Simulation summary

- Ga vacancy near the Al2O3/As-terminated In0.5Ga0.5As(001) interface, 8.3 Å into the In0.5Ga0.5As from interface 1, the upper As-terminated (001) face of In0.5Ga0.5As against Al2O3, at a site bonded to 4 As: HSE06 (remark: one site in one model; this method missed its lab check) isotropic As-75 hyperfine coupling constant of the atom with the largest spin density, charge state -2 268.5 MHz
- an As dangling bond (backed by three Ga) with added F near the interface of HfO2 on GaAs(110), 0.9 Å into the GaAs from interface 1, the upper (110) face of GaAs against HfO2: HSE06 (remark: one site in one model; the passivant doesn't stay bonded at the defect; the defect moves or rebonds away from this site; this method missed its lab check) isotropic As-75 hyperfine coupling constant of the atom with the largest spin density, charge state -1 -13.8 MHz